Relaxed structures from a DFT study of these cases:
- W on Zn's site with added H near the interface of amorphous Al2O3 on amorphous InGaZn4O7
- W on Zn's site near the interface of amorphous Al2O3 on amorphous InGaZn4O7

They can include metastable forms and reference structures, such as a clean host or a free molecule. Learned potentials proposed many of the starting structures, and made any amorphous part.

A periodic cell (Al52Ga11In11O155WZn43, charge +4), relaxed in r2SCAN:
273
Lattice="11 0 0 0 11 0 0 0 25.5228" pbc="T T T"
Al 3.615 1.319 0.035
O 2.184 0.28 0.051
Zn 0.549 1.313 0.089
Zn 3.586 4.32 0.061
Zn 2.465 6.773 0.081
O 5.536 3.899 0.169
O 8.542 7.72 0.211
Al 10.665 4.579 0.34
Zn 10.537 7.883 0.429
Zn 5.091 8.649 0.362
Ga 6.659 0.503 0.468
In 7.502 5.81 0.608
O 6.997 9.73 0.6
O 3.202 8.749 0.748
Zn 8.62 2.374 1.346
O 2.982 5.572 1.443
O 5.995 7.193 1.447
O 3.947 1.875 1.704
O 10.424 1.597 1.779
O 6.849 1.402 2.084
O 7.744 4.02 2.07
In 7.714 8.447 2.126
In 5.695 3.204 2.241
O 10.798 4.466 2.157
O 0.759 7.622 2.202
Zn 4.445 6.495 2.352
Zn 1.294 5.745 2.47
Zn 2.308 8.825 2.491
Zn 10.639 10.902 2.61
O 8.681 6.679 2.749
Ga 3.028 0.934 2.992
O 9.485 9.426 2.958
O 1.652 10.647 2.967
Zn 0.326 2.767 3.149
O 4.901 4.87 3.327
In 8.944 4.816 3.635
Zn 10.357 7.675 3.553
O 3.735 7.871 3.627
Zn 6.343 0.541 3.716
O 6.889 9.561 3.693
O 4.373 10.941 3.832
O 2.139 2.355 3.874
Zn 5.178 8.958 4.346
O 1.893 5.418 4.411
O 5.333 2.476 4.475
In 3.427 3.859 4.614
Ga 8.663 10.072 4.586
O 10.304 0.245 4.748
O 10.191 3.354 4.755
Zn 5.755 5.806 4.825
Zn 2.472 7.222 4.938
Zn 1.012 10.394 4.862
O 0.93 8.453 4.984
O 9.961 6.301 5.124
O 7.685 0.538 5.205
O 7.552 5.008 5.303
Zn 4.462 0.784 5.54
O 6.401 7.457 5.561
Zn 9.483 1.686 5.835
In 0.378 4.813 5.785
O 8.975 8.691 5.77
Ga 8.185 6.875 5.894
O 4.612 4.75 6.068
O 2.453 0.134 6.153
In 6.409 3.295 6.194
O 4.533 9.6 6.228
O 1.856 3.564 6.691
In 10.73 7.994 6.658
O 2.939 7.728 6.885
Zn 1.541 1.665 6.958
Zn 7.121 0.357 7.092
O 5.356 1.433 7.059
O 8.065 2.208 7.183
Zn 5.909 8.384 7.238
W 2.921 9.556 7.195
O 0.534 6.2 7.453
O 10.761 1.444 7.61
O 1.046 9.475 7.641
O 8.734 6.995 7.75
Zn 4.713 5.301 7.907
O 6.936 9.768 8.133
O 6.264 4.149 8.173
Zn 2.196 6.66 8.373
O 5.608 6.923 8.472
Ga 2.063 3.746 8.574
Zn 4.365 1.461 8.67
Zn 9.925 2.838 8.685
O 3.591 10.134 8.722
Zn 7.36 5.724 8.824
Zn 0.241 10.946 8.804
O 2.575 1.998 8.908
Zn 7.174 2.645 8.934
Zn 10.21 5.752 8.966
O 3.174 5.102 9.09
O 8.805 4.426 9.293
In 8.318 8.666 9.267
O 0.456 4.035 9.399
O 9.67 10.197 9.684
O 2.367 7.682 9.922
O 5.827 1.468 9.951
O 8.698 2.079 10.131
O 10.43 7.184 10.242
O 7.55 7.099 10.385
Zn 5.55 7.271 10.375
O 1.281 10.977 10.466
Zn 5.618 10.522 10.694
Ga 8.68 0.391 10.799
In 2.816 9.503 10.843
Ga 1.033 7.239 11.114
Ga 8.502 3.719 11.18
Zn 3.473 5.195 11.206
O 4.78 8.817 11.22
O 7.394 10.159 11.18
In 2.256 1.698 11.281
O 3.761 3.265 11.332
O 6.673 3.991 11.295
Ga 5.467 2.606 11.383
Zn 0.446 4.404 11.392
O 3.904 0.238 11.548
Zn 10.807 9.982 11.587
O 9.651 5.003 11.846
Zn 8.964 6.962 11.75
O 4.984 6.154 11.934
O 1.724 5.764 12.047
O 0.57 2.639 12.073
O 1.213 8.769 12.121
O 9.686 0.366 12.316
O 9.458 8.634 12.664
Zn 6.496 5.319 12.806
O 8.423 2.661 12.875
Zn 4.812 7.817 13.02
O 5.633 1.693 13.103
Zn 7.891 9.687 13.074
Ga 10.14 1.993 13.178
Al 4.193 0.53 13.286
O 2.924 1.67 13.475
O 8.021 6.263 13.599
Zn 9.709 5.332 13.837
Zn 10.975 8.518 13.838
O 3.076 7.543 13.881
Zn 4.25 3.251 13.968
Al 2.079 6.075 14.083
O 6.382 8.412 14.06
Ga 7.116 2.433 14.155
Zn 1.476 2.737 14.21
O 2.681 4.395 14.203
O 0.299 6.619 14.298
O 4.231 10.069 14.289
O 0.184 1.25 14.436
O 10.47 3.715 14.419
O 6.17 4.065 14.358
O 7.2 10.74 14.56
O 1.244 9.643 14.804
Al 7.614 7.402 14.943
Al 2.874 8.963 14.925
Al 5.801 9.811 15.258
Al 0.349 10.985 15.563
O 7.813 1.916 15.77
O 9.12 7.83 15.768
O 4.201 2.845 15.887
O 9.694 10.402 15.934
Al 8.129 0.199 15.988
Al 6.069 4.908 16.007
O 4.401 5.45 16.044
O 1.964 6.005 16.036
Al 10.712 3.728 16.15
O 6.757 6.511 16.148
Al 0.313 6.668 16.14
Al 2.991 4.256 16.154
O 1.436 3.2 16.266
O 5.309 0.128 16.55
O 10.194 5.404 16.649
O 3.241 8.488 16.551
O 6.512 8.967 16.673
O 7.473 4.222 16.938
Al 9.757 8.946 16.965
O 0.892 0.489 17.072
Al 4.747 1.722 17.094
O 0.38 8.197 17.061
O 9.804 2.848 17.296
Al 3.501 6.336 17.406
Al 7.922 2.534 17.544
Al 1.576 1.951 17.584
Al 8.661 5.348 17.621
O 7.73 0.114 17.734
Al 6.422 7.484 17.768
Al 2 8.652 17.812
O 3.08 4.593 17.942
O 3.241 1.503 18
Al 6.104 10.266 17.983
O 6.073 2.442 18.096
O 5.033 6.523 18.386
O 7.793 6.601 18.515
O 2.433 7.153 18.583
O 9.459 9.438 18.649
O 2.251 10.008 18.865
O 1.046 2.908 18.957
O 5.93 8.815 19.031
O 8.71 1.936 19.163
Al 10.162 3.055 19.168
O 9.185 4.585 19.165
O 5.122 0.169 19.318
Al 8.936 0.163 19.256
Al 3.345 0.32 19.297
Al 2.482 4.129 19.516
Al 5.707 3.096 19.692
O 6.437 4.689 20.036
Al 5.171 5.926 20.05
O 3.92 3.072 20.139
O 1.116 5.276 20.052
O 0.71 8.389 20.134
Al 9.98 8.511 20.056
Al 8.139 5.633 20.173
O 10.67 0.255 20.258
Al 1.999 6.941 20.302
Al 1.178 10.121 20.42
O 9.28 7.015 20.464
Al 5.017 8.639 20.548
O 3.555 5.564 20.624
O 7.755 10.768 20.559
O 2.435 0.41 20.812
Al 6.12 0.339 20.872
O 10.513 3.026 20.999
O 3.285 8.326 20.952
O 5.932 2.072 21.126
O 5.836 7.153 21.166
Al 0.535 4.388 21.434
O 5.279 9.977 21.646
Al 10.746 1.412 21.689
O 9.53 9.184 21.662
Al 4.304 2.601 21.854
O 8.344 5.556 22.038
O 2.136 3.791 22.075
O 1.801 6.622 22.129
Al 9.004 7.305 22.191
Al 8.396 10.463 22.236
O 0.947 10.05 22.372
O 9.233 1.102 22.531
Al 3.267 5.335 22.492
Al 2.351 0.302 22.59
Al 2.933 8.079 22.712
O 3.971 1.133 22.786
O 4.693 4.072 22.818
O 6.822 0.321 22.987
O 1.065 1.59 22.985
O 10.763 4.842 22.985
O 7.61 7.942 23.007
Al 5.948 7.231 23.061
O 4.178 6.848 23.16
Al 8.941 4.58 23.335
O 10.387 7.494 23.316
O 7.541 3.38 23.393
Al 10.598 9.311 23.381
Al 5.061 10.556 23.376
Al 7.892 1.66 23.523
O 3.248 9.839 23.499
Al 0.761 6.365 23.639
Al 1.64 3.256 23.773
O 8.947 9.938 23.919
Al 6.03 4.217 23.971
O 2.31 5.117 24.127
O 5.752 8.873 24.099
O 6.492 5.888 24.199
O 1.885 7.88 24.187
Al 7.694 8.869 24.563
O 3.005 2.708 24.766
Al 2.106 9.543 25.009
O 5.046 0.394 25.096
O 0.391 3.171 25.105
O 9.049 4.726 25.137
O 0.28 9.549 25.119
O 8.024 1.484 25.258
O 0.368 6.14 25.459

A periodic cell (Al52Ga11In11O155WZn43, charge +4), relaxed in r2SCAN:
273
Lattice="11 0 0 0 11 0 0 0 25.5228" pbc="T T T"
O 2.157 0.322 0.011
Al 3.593 1.36 0.007
Zn 0.538 1.361 0.073
O 8.388 7.699 0.128
O 5.563 4.005 0.167
Zn 5.025 8.611 0.339
Al 10.64 4.603 0.38
Ga 6.615 0.509 0.47
Zn 2.143 7 0.481
In 7.412 5.747 0.586
O 6.946 9.738 0.581
O 3.165 8.832 0.816
Zn 8.614 2.313 1.373
O 2.978 5.566 1.44
O 5.967 7.181 1.415
O 3.967 1.889 1.677
O 10.425 1.557 1.778
O 6.835 1.381 2.092
O 7.756 3.968 2.081
In 7.682 8.435 2.071
In 5.694 3.196 2.228
O 10.816 4.446 2.194
Zn 4.465 6.432 2.343
O 1.066 7.492 2.474
Zn 10.69 10.816 2.522
Zn 1.407 5.555 2.632
O 8.644 6.606 2.625
Zn 2.476 8.87 2.674
O 9.541 9.335 2.893
O 1.689 10.666 2.933
Ga 3.078 0.947 2.976
Zn 0.317 2.695 3.174
Zn 10.317 7.5 3.208
O 4.928 4.836 3.349
In 8.956 4.777 3.63
O 3.891 7.811 3.66
O 6.967 9.56 3.668
Zn 6.352 0.56 3.761
O 4.396 10.928 3.812
O 2.16 2.346 3.86
Zn 5.306 8.908 4.392
O 5.37 2.445 4.49
O 1.996 5.363 4.524
Ga 8.722 10.04 4.535
O 10.325 0.233 4.674
In 3.489 3.776 4.684
O 10.212 3.335 4.774
Zn 5.808 5.787 4.835
Zn 1.09 10.561 4.839
O 10.073 6.35 5.022
Zn 2.666 7.134 4.987
O 7.742 0.499 5.2
O 7.625 5.022 5.308
O 1.526 8.718 5.352
Zn 4.434 0.652 5.591
O 6.461 7.456 5.552
Zn 9.499 1.642 5.844
In 0.407 4.778 5.811
O 9.072 8.691 5.754
Ga 8.252 6.885 5.892
O 4.673 4.738 6.084
O 2.467 0.163 6.19
In 6.427 3.261 6.213
O 4.5 9.537 6.178
In 10.867 8.005 6.513
O 1.887 3.527 6.723
O 3.086 7.595 7.018
Zn 7.142 0.318 7.078
O 5.367 1.37 7.064
Zn 1.567 1.629 7.062
W 2.842 9.426 7.117
O 8.069 2.178 7.187
Zn 5.874 8.351 7.248
O 0.541 6.208 7.42
O 10.746 1.425 7.612
O 8.743 6.948 7.733
O 1.02 9.413 7.761
Zn 4.725 5.269 7.937
O 6.961 9.72 8.094
O 6.279 4.109 8.181
Zn 2.16 6.607 8.438
O 5.643 6.883 8.477
Ga 2.087 3.717 8.608
O 3.51 10.105 8.637
Zn 4.331 1.28 8.656
Zn 9.906 2.831 8.682
Zn 7.368 5.701 8.814
Zn 0.212 10.918 8.817
Zn 7.133 2.578 8.94
Zn 10.205 5.769 8.944
O 2.585 1.971 8.954
O 3.194 5.07 9.12
In 8.361 8.625 9.211
O 8.82 4.423 9.294
O 0.462 4.037 9.388
O 9.637 10.192 9.701
O 5.785 1.442 9.961
O 2.385 7.618 9.982
O 8.672 2.07 10.129
O 10.43 7.181 10.244
O 7.562 7.106 10.374
Zn 5.567 7.278 10.374
O 1.257 10.981 10.474
Ga 8.655 0.386 10.815
In 2.796 9.502 10.78
Zn 5.6 10.522 10.758
Ga 8.483 3.719 11.17
Zn 3.458 5.213 11.227
Ga 1.017 7.239 11.151
O 4.756 8.813 11.201
O 7.368 10.179 11.229
In 2.234 1.694 11.303
O 6.651 3.984 11.288
Ga 5.438 2.605 11.376
O 3.737 3.276 11.396
Zn 0.421 4.406 11.382
O 3.867 0.227 11.561
Zn 10.796 9.988 11.595
O 9.628 5.004 11.846
Zn 8.953 6.971 11.751
O 4.982 6.165 11.934
O 0.548 2.646 12.08
O 1.697 5.755 12.078
O 1.208 8.784 12.124
O 9.678 0.372 12.323
O 9.452 8.635 12.676
Zn 6.484 5.316 12.803
O 8.4 2.663 12.874
Zn 4.788 7.828 13.01
O 5.603 1.693 13.106
Zn 7.888 9.689 13.09
Ga 10.117 2 13.183
Al 4.162 0.529 13.296
O 2.889 1.66 13.496
O 8.002 6.269 13.6
Zn 9.69 5.34 13.832
Zn 10.976 8.535 13.838
O 3.056 7.543 13.884
Zn 4.218 3.256 13.952
Ga 7.089 2.437 14.15
Al 2.052 6.078 14.084
O 6.363 8.418 14.062
Zn 1.449 2.749 14.217
O 2.654 4.399 14.218
O 0.275 6.632 14.302
O 4.214 10.066 14.295
O 10.445 3.726 14.425
O 6.148 4.072 14.356
O 0.155 1.264 14.453
O 7.186 10.749 14.566
O 1.234 9.656 14.823
Al 7.595 7.406 14.941
Al 2.86 8.961 14.928
Al 5.788 9.818 15.253
Al 0.333 10.998 15.576
O 7.791 1.931 15.77
O 9.097 7.834 15.78
O 4.186 2.864 15.884
O 9.675 10.412 15.938
Al 8.114 0.216 15.988
Al 6.042 4.918 16.001
O 4.376 5.468 16.039
O 1.937 6.021 16.042
Al 0.283 6.682 16.141
Al 10.686 3.741 16.154
Al 2.971 4.269 16.156
O 6.74 6.519 16.151
O 1.41 3.216 16.276
O 5.285 0.142 16.545
O 3.224 8.479 16.556
O 10.168 5.416 16.654
O 6.493 8.98 16.673
O 7.446 4.236 16.943
Al 9.734 8.957 16.966
O 0.858 0.509 17.092
Al 4.725 1.738 17.087
O 0.357 8.209 17.07
O 9.778 2.861 17.304
Al 3.471 6.363 17.392
Al 7.896 2.55 17.541
Al 1.547 1.974 17.594
Al 8.631 5.369 17.619
O 7.709 0.13 17.734
Al 6.398 7.498 17.764
Al 1.979 8.664 17.813
O 3.056 4.615 17.943
O 3.217 1.525 17.993
Al 6.081 10.28 17.972
O 6.05 2.454 18.096
O 5.008 6.536 18.374
O 7.769 6.622 18.523
O 2.417 7.173 18.593
O 9.437 9.457 18.651
O 2.241 10.025 18.861
O 1.018 2.933 18.97
O 5.897 8.835 19.024
O 8.677 1.956 19.17
Al 10.131 3.076 19.171
O 9.161 4.609 19.166
O 5.102 0.19 19.306
Al 8.913 0.183 19.25
Al 3.328 0.345 19.287
Al 2.458 4.159 19.52
Al 5.689 3.109 19.691
O 6.416 4.703 20.042
Al 5.144 5.936 20.031
O 3.903 3.091 20.13
O 1.089 5.311 20.064
O 0.695 8.419 20.133
Al 9.968 8.532 20.05
O 10.65 0.281 20.25
Al 8.118 5.658 20.173
Al 1.983 6.973 20.311
Al 1.165 10.153 20.403
O 9.264 7.042 20.472
Al 4.984 8.656 20.539
O 3.529 5.58 20.618
O 7.734 10.771 20.557
O 2.418 0.444 20.803
Al 6.096 0.35 20.85
O 10.473 3.05 21.009
O 3.263 8.345 20.973
O 5.904 2.078 21.128
O 5.814 7.167 21.136
Al 0.508 4.407 21.433
O 5.251 10 21.637
Al 10.72 1.434 21.686
O 9.539 9.207 21.67
Al 4.267 2.612 21.842
O 2.118 3.797 22.047
O 8.343 5.578 22.044
O 1.782 6.667 22.141
Al 8.992 7.32 22.198
Al 8.355 10.46 22.233
O 0.932 10.093 22.349
O 9.215 1.091 22.536
Al 3.244 5.345 22.479
Al 2.323 0.33 22.585
Al 2.93 8.075 22.748
O 3.939 1.151 22.791
O 4.667 4.076 22.811
O 7.571 8.005 22.936
O 6.802 0.318 22.998
O 1.036 1.62 22.99
O 10.756 4.869 22.995
Al 5.929 7.231 23.013
O 4.174 6.832 23.135
Al 8.939 4.593 23.341
Al 10.578 9.379 23.315
O 7.541 3.385 23.387
O 10.386 7.523 23.359
Al 5.024 10.578 23.364
Al 7.877 1.66 23.528
O 3.216 9.849 23.501
Al 0.826 6.361 23.679
Al 1.62 3.298 23.77
Al 6.024 4.234 23.932
O 8.915 9.931 23.922
O 2.244 5.116 24.097
O 6.505 5.899 24.126
O 5.701 8.872 24.082
O 1.917 7.856 24.268
Al 7.59 8.906 24.516
O 3.001 2.769 24.765
Al 2.088 9.569 25.017
O 5.017 0.419 25.076
O 0.373 3.214 25.117
O 9.037 4.755 25.143
O 0.254 9.566 25.076
O 7.991 1.485 25.263
Zn 3.567 4.446 25.5
O 0.306 6.197 25.512
Zn 10.286 7.887 25.507

A periodic cell (Al52Ga11In11O155WZn43, charge +4), relaxed in HSE06:
273
Lattice="11 0 0 0 11 0 0 0 25.5228" pbc="T T T"
O 2.15 0.277 0.009
Al 3.588 1.307 0.009
Zn 3.615 4.304 0.047
Zn 0.547 1.36 0.08
Zn 2.449 6.784 0.072
O 8.396 7.695 0.134
O 5.583 3.945 0.167
Al 10.647 4.615 0.341
Zn 5.065 8.629 0.336
Ga 6.62 0.501 0.462
In 7.428 5.753 0.581
O 6.935 9.723 0.569
O 3.158 8.738 0.69
Zn 8.624 2.302 1.364
O 3.006 5.562 1.4
O 5.987 7.169 1.391
O 3.975 1.864 1.663
O 10.447 1.568 1.772
O 6.854 1.369 2.077
O 7.78 3.983 2.067
O 10.811 4.449 2.142
In 7.683 8.433 2.072
In 5.741 3.188 2.261
Zn 4.476 6.451 2.343
Zn 1.369 5.596 2.489
Zn 2.464 8.897 2.484
Zn 10.693 10.855 2.58
O 8.645 6.628 2.678
O 9.514 9.37 2.846
O 1.08 7.503 2.865
Ga 3.091 0.954 2.995
O 1.71 10.654 2.952
Zn 0.336 2.734 3.166
O 4.941 4.856 3.328
Zn 10.246 7.56 3.394
In 8.957 4.781 3.643
O 3.861 7.862 3.569
O 6.942 9.547 3.66
Zn 6.346 0.589 3.779
O 2.191 2.364 3.841
O 4.41 10.961 3.836
O 5.452 2.487 4.424
O 1.964 5.289 4.444
Zn 5.265 8.905 4.386
Ga 8.709 10.03 4.506
In 3.509 3.806 4.626
Zn 2.311 7.21 4.555
O 10.341 0.195 4.675
O 10.213 3.324 4.753
Zn 5.8 5.773 4.864
Zn 1.101 10.482 4.866
O 10.059 6.256 5.077
O 7.761 0.477 5.194
O 7.617 5.017 5.312
O 1.522 8.673 5.537
O 6.465 7.446 5.563
O 9.153 8.608 5.596
Zn 4.346 0.552 5.653
Zn 9.498 1.627 5.84
In 0.432 4.762 5.802
Ga 8.255 6.865 5.88
O 4.672 4.682 6.08
O 2.415 0.143 6.22
In 6.41 3.242 6.208
O 4.432 9.496 6.182
In 10.8 7.97 6.686
O 1.84 3.52 6.768
O 5.328 1.369 7.037
Zn 7.107 0.321 7.056
Zn 1.545 1.62 7.071
O 8.034 2.157 7.176
Zn 5.838 8.32 7.243
W 2.806 9.354 7.173
O 3.144 7.616 7.262
O 0.545 6.16 7.462
O 10.725 1.418 7.639
O 8.828 7.058 7.714
Zn 4.718 5.247 7.938
O 0.986 9.379 7.85
O 6.942 9.707 8.054
O 6.283 4.098 8.17
Zn 2.119 6.566 8.533
O 5.688 6.845 8.489
Zn 4.303 1.235 8.648
Ga 2.068 3.697 8.636
Zn 9.914 2.825 8.719
O 3.475 10.129 8.656
Zn 7.37 5.688 8.833
Zn 7.119 2.567 8.937
Zn 0.202 10.915 8.852
O 2.574 1.965 8.995
Zn 10.231 5.744 9.009
O 3.2 5.03 9.142
In 8.3 8.661 9.216
O 8.815 4.428 9.303
O 0.461 4.014 9.45
O 9.611 10.18 9.718
O 5.759 1.434 9.963
O 8.655 2.068 10.145
O 2.42 7.567 10.079
O 10.489 7.126 10.321
O 7.584 7.124 10.373
Zn 5.57 7.272 10.384
O 1.254 10.968 10.509
Ga 8.657 0.386 10.837
In 2.788 9.492 10.781
Zn 5.586 10.525 10.787
Ga 8.472 3.697 11.193
Ga 1.054 7.217 11.245
O 4.752 8.81 11.204
O 7.359 10.196 11.246
In 2.238 1.673 11.326
O 6.647 3.951 11.313
Zn 3.469 5.191 11.25
Ga 5.431 2.575 11.392
Zn 0.418 4.385 11.44
O 3.739 3.252 11.457
O 3.853 0.208 11.594
Zn 10.79 9.96 11.607
Zn 8.973 6.965 11.754
O 9.614 4.971 11.872
O 4.994 6.157 11.943
O 0.571 2.622 12.128
O 1.712 5.717 12.143
O 1.22 8.788 12.167
O 9.691 0.367 12.325
O 9.458 8.628 12.7
Zn 6.482 5.295 12.823
O 8.404 2.637 12.901
Zn 4.771 7.82 13.013
O 5.604 1.664 13.124
Zn 7.878 9.665 13.097
Ga 10.122 1.977 13.205
Al 4.157 0.506 13.321
O 2.893 1.632 13.537
O 7.998 6.26 13.615
Zn 9.682 5.327 13.857
O 3.053 7.522 13.914
Zn 10.978 8.522 13.872
Zn 4.21 3.22 13.974
Al 2.058 6.052 14.118
O 6.358 8.399 14.074
Ga 7.087 2.415 14.167
Zn 1.447 2.727 14.238
O 2.66 4.376 14.261
O 0.279 6.619 14.331
O 4.211 10.042 14.318
O 10.45 3.717 14.446
O 6.148 4.046 14.37
O 0.138 1.252 14.493
O 7.188 10.72 14.586
O 1.234 9.646 14.866
Al 7.583 7.388 14.956
Al 2.854 8.94 14.951
Al 5.789 9.794 15.262
Al 0.329 10.987 15.609
O 7.785 1.903 15.789
O 9.077 7.823 15.797
O 4.209 2.853 15.915
Al 8.108 0.19 16.006
Al 6.035 4.89 16.01
O 9.673 10.395 15.96
O 4.378 5.453 16.054
O 1.938 6 16.066
Al 10.696 3.729 16.168
Al 2.983 4.245 16.174
O 6.738 6.489 16.163
Al 0.288 6.657 16.162
O 1.415 3.2 16.299
O 5.289 0.119 16.558
O 3.214 8.445 16.575
O 10.165 5.402 16.668
O 6.474 8.948 16.681
O 7.438 4.211 16.951
Al 9.726 8.936 16.974
O 0.844 0.504 17.122
Al 4.734 1.711 17.106
O 0.344 8.183 17.084
O 9.777 2.864 17.314
Al 3.465 6.35 17.392
Al 7.899 2.535 17.548
Al 1.55 1.96 17.608
Al 8.626 5.337 17.624
O 7.706 0.089 17.746
Al 6.394 7.47 17.768
Al 1.965 8.633 17.82
O 3.218 1.499 18.001
O 3.068 4.596 17.954
Al 6.082 10.25 17.976
O 6.056 2.428 18.113
O 4.994 6.536 18.387
O 7.759 6.586 18.528
O 2.397 7.139 18.591
O 9.438 9.434 18.658
O 2.228 9.997 18.859
O 1.022 2.914 18.982
O 5.919 8.811 19.035
Al 8.911 0.157 19.248
O 8.688 1.926 19.159
Al 10.13 3.055 19.172
O 9.151 4.583 19.176
O 5.093 0.155 19.306
Al 3.321 0.308 19.281
Al 2.458 4.135 19.517
Al 5.679 3.098 19.692
O 6.401 4.689 20.043
Al 5.135 5.923 20.034
O 3.897 3.079 20.144
O 1.092 5.276 20.058
O 0.691 8.397 20.141
Al 9.966 8.511 20.052
O 10.643 0.258 20.249
Al 8.107 5.639 20.166
Al 1.98 6.936 20.299
Al 1.151 10.136 20.395
O 9.252 7.026 20.465
Al 4.995 8.637 20.534
O 3.528 5.56 20.627
O 7.73 10.761 20.555
Al 6.092 0.334 20.845
O 2.411 0.417 20.791
O 3.27 8.319 20.942
O 10.477 3.026 21.012
O 5.901 2.062 21.121
O 5.799 7.146 21.151
Al 0.511 4.382 21.428
O 5.252 9.982 21.629
Al 10.723 1.407 21.681
O 9.521 9.188 21.663
Al 4.28 2.596 21.845
O 8.327 5.563 22.033
O 2.111 3.798 22.076
O 1.778 6.626 22.114
Al 8.968 7.307 22.183
Al 8.351 10.455 22.224
O 0.915 10.09 22.339
O 9.218 1.075 22.533
Al 3.241 5.33 22.48
Al 2.322 0.316 22.567
Al 2.922 8.072 22.691
O 3.938 1.135 22.779
O 4.664 4.054 22.827
O 7.561 7.972 22.945
O 6.799 0.314 22.982
O 1.042 1.605 22.976
O 10.746 4.869 22.977
Al 5.917 7.218 23.02
O 4.152 6.834 23.15
Al 8.929 4.59 23.326
O 10.356 7.505 23.338
Al 10.564 9.362 23.3
O 7.547 3.373 23.387
Al 5.024 10.561 23.351
Al 7.879 1.646 23.519
O 3.211 9.839 23.464
Al 0.775 6.356 23.622
Al 1.62 3.272 23.767
Al 6.03 4.213 23.939
O 8.902 9.917 23.906
O 2.27 5.131 24.122
O 6.482 5.882 24.139
O 5.703 8.864 24.062
O 1.861 7.875 24.154
Al 7.59 8.887 24.51
O 2.975 2.714 24.771
O 0.24 9.544 25.047
Al 2.061 9.543 24.957
O 5.018 0.389 25.068
O 0.366 3.213 25.088
O 9.045 4.783 25.116
O 7.992 1.472 25.249
O 0.353 6.208 25.51
Zn 10.296 7.865 25.493
